Simulation summary

Compound; System; Theory; Remark; Result
fluorinated ZnO(10-10) surface of wurtzite, 11.9 F per nm²; "surface O atom (bonded to 3 Zn; 2.7 Å below the adsorbate-free surface's top heavy atom) beside intact adsorbed acetylacetone (enol), surface concentration Γ = 0.75 nm⁻²"; r2SCAN ΔSCF on r2SCAN+rVV10 geometries; "its lab check passed, but had no case like this; the surface is metastable, as it has a lower form; at best metastable, as a reacted form is lower; a bond of the surface opens"; "core-level O 1s binding energy (from the vacuum level of the adsorbate-free surface, calibrated to one measured line) 536.56 eV; core-level O 1s binding-energy shift (relative to the substrate's own line) -0.61 eV; initial-state part of the O 1s shift (relative to the substrate's own line) -0.86 eV; final-state (screening) part of the O 1s shift (relative to the substrate's own line) 0.25 eV"
α-cristobalite SiO2(101) with 4.9 Q³ silanols/nm²; "surface O atom (bonded to H and Si, and to Al of the adsorbate; level with the adsorbate-free surface's top heavy atom) beside intact adsorbed Al(OEt)3, surface concentration Γ = 0.61 nm⁻²"; PBEsol ΔSCF on r2SCAN+rVV10 geometries; its lab check passed, but had no case like this; "core-level O 1s binding energy (from the vacuum level of the adsorbate-free surface, calibrated to one measured line) 539.80 eV; core-level O 1s binding-energy shift (relative to the substrate's own line) 1.85 eV"
hydroxylated m-HfO2(001) at a bridging OH coverage of 7.6 nm⁻²; "surface O atom (bonded to H and 2 Hf; donating an H bond to O; 0.2 Å below the adsorbate-free surface's top heavy atom) beside the adsorbed product of the step O-HfCl3* + H2O → O-HfCl2(OH)* + HCl (earlier: HfCl4 binds at O-H and loses Cl as HCl), surface concentration Γ = 0.95 nm⁻²"; HSE06 ΔSCF on r2SCAN+rVV10 geometries; "its lab check passed, but had no case like this; the product may have lower forms"; "core-level O 1s binding energy (from the vacuum level of the adsorbate-free surface, calibrated to one measured line) 536.28 eV; core-level O 1s binding-energy shift (relative to the substrate's own line) 0.97 eV"
hydroxylated α-Al2O3(0001), with 15.3 bridging OH per nm²; "surface O atom (bonded to 2 Al, and to Zr of the adsorbate; level with the adsorbate-free surface's top heavy atom; one of 3 alike) beside the adsorbed product of the step O-H* + (O)2ZrCl2* → (O)3ZrCl* + HCl (earlier: ZrCl4 binds at O-H and loses Cl as HCl, then the grafted group loses Cl as HCl to another O-H), coverage 0.73 per nm²"; PBEsol ΔSCF on r2SCAN+rVV10 geometries; "its lab check passed, but had no case like this; the product may have lower forms"; "core-level O 1s binding energy (from the vacuum level of the adsorbate-free surface, calibrated to one measured line) 534.39 eV; core-level O 1s binding-energy shift (relative to the substrate's own line) 0.05 eV"
hydroxylated β-Ga2O3(010) (5.8 terminal OH/nm², 5.8 bridging OH/nm²); "O atom (in CHO2; bonded to C; accepting an H bond from O) of reacted HCOOH (split into CHO2 (on Ga) and H (on O)), surface concentration Γ = 0.73 nm⁻²"; PBEsol ΔSCF on r2SCAN+rVV10 geometries; "its lab check passed, but had no case like this; other products may be lower"; "core-level O 1s binding energy (from the vacuum level of the adsorbate-free surface, calibrated to one measured line) 537.17 eV; core-level O 1s binding-energy shift (relative to the substrate's own line) 1.39 eV"
(10-10) surface of AlN with one OH group bound to each outermost aluminum atom and one hydrogen atom to each outermost nitrogen atom; "surface O atom (bonded to 2 H and Al; donating an H bond to Br, donating an H bond to O; 0.1 Å above the adsorbate-free surface's top heavy atom) beside reacted HBr (split into Br (with no bond to the surface) and H (on O)), surface concentration Γ = 1.08 nm⁻²"; HSE06 ΔSCF on r2SCAN+rVV10 geometries; "its lab check passed, but had no case like this; the surface is metastable, as it has a lower form; other products may be lower"; core-level O 1s binding energy (from the vacuum level of the adsorbate-free surface, calibrated to one measured line) 538.43 eV
hydroxylated hexagonal La2O3(0001) surface at a coverage of 10.0 OH nm⁻²; "O atom (in HO2; bonded to O, and to 3 La of the surface) of the adsorbed product of the step OH* + H2O2 → OOH* + H2O, surface concentration Γ = 0.83 nm⁻²"; r2SCAN ΔSCF on r2SCAN+rVV10 geometries; "its lab check passed, but had no case like this; one of several forms of this termination; the surface is metastable, as it has a lower form; the product may have lower forms; a little less sure, as it converged slowly"; core-level O 1s binding energy (from the vacuum level of the adsorbate-free surface, calibrated to one measured line) 535.20 eV
non-crystalline InGaZnO4 carrying 6.9 OH per nm² of surface; "surface O atom (bonded to 2 Zn, and to Zr of the adsorbate; accepting an H bond from O; 1.7 Å below the adsorbate-free surface's top heavy atom) beside the adsorbed product of the step O-H* + O-Zr(NMe2)3* → (O)2Zr(NMe2)2* + HNMe2 (earlier: Zr(NMe2)4 binds at O-H and loses NMe2 as HNMe2), surface concentration Γ = 0.86 nm⁻²"; PBEsol ΔSCF on r2SCAN+rVV10 geometries; "its lab check passed, but had no case like this; one small patch, and a learned potential made the glass; the surface is metastable, as it has a lower form; the product may have lower forms"; "core-level O 1s binding energy (from the vacuum level of the adsorbate-free surface, calibrated to one measured line) 534.44 eV; core-level O 1s binding-energy shift (relative to the substrate's own line) -0.20 eV"
hydroxylated m-ZrO2(-111) at a bridging OH coverage of 4.5 nm⁻²; "surface O atom (bonded to 3 Zr, and to Ti of the adsorbate; 1.0 Å below the adsorbate-free surface's top heavy atom) beside the adsorbed product of the step O-H* + Ti(NMe2)4 → O-Ti(NMe2)3* + HNMe2, surface concentration Γ = 0.75 nm⁻²"; HSE06 ΔSCF on r2SCAN+rVV10 geometries; "its lab check passed, but had no case like this; the product may have lower forms"; "core-level O 1s binding energy (from the vacuum level of the adsorbate-free surface, calibrated to one measured line) 534.53 eV; core-level O 1s binding-energy shift (relative to the substrate's own line) -0.10 eV"
non-crystalline Ta2O5 carrying 4.7 OH per nm² of surface; "surface O atom (bonded to 2 Ta; 1.9 Å below the adsorbate-free surface's top heavy atom) beside the adsorbed product of the step O-H* + O-Ta(NMe2)4* → (O)2Ta(NMe2)3* + HNMe2 (earlier: Ta(NMe2)5 binds at O-H and loses NMe2 as HNMe2), surface concentration Γ = 0.79 nm⁻²"; HSE06 ΔSCF on r2SCAN+rVV10 geometries; "its lab check passed, but had no case like this; one small patch, and a learned potential made the glass; the surface is metastable, as it has a lower form; the product may have lower forms"; "core-level O 1s binding energy (from the vacuum level of the adsorbate-free surface, calibrated to one measured line) 535.05 eV; core-level O 1s binding-energy shift (relative to the substrate's own line) -0.26 eV"
hydroxylated (001) face of anatase-phase TiO2 bearing 4.7 terminal OH groups per square nanometer; "surface O atom (bonded to H and Ti, and to In of the adsorbate; donating an H bond to O; 0.1 Å below the adsorbate-free surface's top heavy atom) beside intact adsorbed InMe3, surface concentration Γ = 0.78 nm⁻²"; HSE06 ΔSCF on r2SCAN+rVV10 geometries; "its lab check passed, but had no case like this; the real surface's full reconstruction is left out"; "core-level O 1s binding energy (from the vacuum level of the adsorbate-free surface, calibrated to one measured line) 536.46 eV; core-level O 1s binding-energy shift (relative to the substrate's own line) 0.71 eV"
clean (111) surface of copper; O atom (bonded to O, and to 2 Cu of the surface) of intact adsorbed HO2, surface concentration Γ = 1.14 nm⁻²; RPBE ΔSCF on r2SCAN+rVV10 geometries; at best metastable, as a reacted form is lower; core-level O 1s binding energy (from the Fermi level, calibrated to one measured line) 530.68 eV